Computed values

1. orthorhombic KP₃Rb [Fmmm]: r²SCAN ΔE_f -0.57 eV/atom